CH3CH(O)CH2NCH adsorbed on Ni-terminated δ-Ni2Si(100) (axes b < a < c) by rev-vdW-DF2 -> carbon–oxygen bond length in the adsorbate 1.44 Å
AlH2(CH3CH(CH3)O) adsorbed on Al-terminated γ-TiAl(110) by rev-vdW-DF2 (remark: some starts fell apart, so it may be short-lived) -> carbon–oxygen bond length in the adsorbate 1.46 Å, maximum Al–H bond distance in the adsorbate 1.80 Å
Mo(CH2CHCH2)Cp(CO) adsorbed on Mo(110) by rev-vdW-DF2 (remark: some starts fell apart, so it may be short-lived) -> carbon–oxygen bond length in the adsorbate 1.35 Å
Ti(CH3CH(CH3)O)2(NH2) adsorbed on N/Ti-terminated TiN(100) by rev-vdW-DF2 -> carbon–oxygen bond length in the adsorbate 1.43 Å, titanium–nitrogen bond length in the adsorbate 2.05 Å
CH2C(O)CHCC(ads) on CoSi2(111) with Si termination by rev-vdW-DF2 -> carbon–oxygen bond length in the adsorbate 1.38 Å
Al(N(CH3)2)(dmap) adsorbed on Al-terminated θ-CuAl2(001), dmap: 1-dimethylamino-2-propoxide by rev-vdW-DF2 -> carbon–oxygen bond length in the adsorbate 1.44 Å, maximum Al–N bond distance in the adsorbate 2.13 Å, maximum C–N bond distance in the adsorbate 1.49 Å
HCHO adsorbed on Al/Co-terminated CoAl(110) by rev-vdW-DF2 -> carbon–oxygen bond length in the adsorbate 1.39 Å